DFT results

According to PBEsol, Si: silicon with 1 B and 1 C added, in charge state +1, structure 92ebfd has a ΔE vs. initial structure of -2.09 eV.